Computed values

## C5Me5H adsorbed on hydroxylated α-Al2O3(0001), with 15.3 bridging OH per nm², adsorbed as the whole molecule, 0.73 per square nanometre
r2SCAN+rVV10 results
remark: not checked against measurements
ΔE_ads (negative means binding): -1.00 eV